Fe5Co2Ni (Cmm2), +1% uniaxial strain along [100] | SOGGA | calculated energy band gap 0.00 eV
TaW3Ni2 (Cmmm) | MACE-MPA-0 (machine-learned potential) | lowest zone-centre optic mode frequency (negative when imaginary) 48.06 1/cm
B-type Y2O3, P = 10 GPa | hybrid DFT (HSE06) | calculated energy band gap 5.75 eV [experiment: Y2O3 (cubic, Ia-3) at ambient pressure: band gap 5.6 eV]
Ta4Ir3 (#191), constrained to the Ta4Co3 lattice | DFT (PBEsol) | DOS within ~0.2 eV of E_F 0.675 states/eV per atom
Mg6SnSiNF (F-43m), -0.8% uniaxial strain along [111] | optB88-vdW | calculated energy band gap 0.00 eV
Sc3RuIr2Pb3 (#189) | DFT (r2SCAN) | calculated energy band gap 0.00 eV
Ag4Ni5 (#139) | EAM (force field) | cell volume per atom 14.0 Å3/atom
Ti6Co5Ir (#71) | DFT (r2SCAN) | magnetic moment 0.45 μB/atom
Mn4NiIr3 (#139) | rMS-RPBEl | DOS within ~0.2 eV of E_F 0.639 states/eV per atom | spin polarization near the Fermi level 63.22 % | maximum local spin moment 3.605 μB
RbNa2MnO4 (I-4), on the lattice of RbNa2ReO4 | DFT (PBEsol) | magnetic moment 0.25 μB/atom
Ag3Mn3VTe8 (#166) | PET-OMat-S (machine-learned potential) | elastic stiffness constant C44 12.79 GPa | isotropic Poisson ratio (VRH) 0.372 | longitudinal sound velocity v_l (polycrystalline) 3.046 km/s | aggregate shear-wave velocity V_S 1.377 km/s | θ_D from elastic constants 156.9 K
SnHf2SSe5 (Cm) | r²SCAN+D3(BJ) | ΔE_f -1.20 eV/atom
Li2MnCl4 (#121) | WC | magnetic moment 0.71 μB/atom
LaBi (#123) | PET-OMAD-S (machine-learned potential) | cell volume per atom 31.5 Å3/atom
NbCoSi (#216), constrained to the MoCoSi lattice | DFT (PBEsol) | lowest zone-centre optic mode frequency (negative when imaginary) 315.6 1/cm
Na4K2I5Cl (#12) | DFT (PBEsol) | cell volume per atom 34.1 Å3/atom
WNi4 (#87) | HSE12s | calculated energy band gap 0.00 eV
V3Ni2GeSi4 (Amm2) | DFT (r2SCAN) | cell volume per atom 12.5 Å3/atom
YSb2O4Cl (#123) | SevenNet-l3i5 (machine-learned potential) | lowest zone-centre optic mode frequency (negative when imaginary) 61.76 1/cm
Li3MgPt4Zn4 (#8) | vdW-DF3-opt1 | DOS within ~0.4 eV of E_F 0.243 states/eV per atom
AgCN (R3m) | HSE06+D3 (remark: doubtful: it relaxed to a cell whose proportions differ from the given one's by over 8%) | calculated energy band gap 4.69 eV
Y4SiPTeSe (#10) | SevenNet-0 (machine-learned potential) | cell volume per atom 25.7 Å3/atom
tetragonal TlSe (#140) | DFT (r2SCAN) | lowest zone-centre optic mode frequency (negative when imaginary) 11.89 1/cm
C3H5AuFAs (#11) | r²SCAN+D3(BJ) (remark: without LO-TO splitting) | highest-frequency Γ mode without LO–TO splitting 3207 1/cm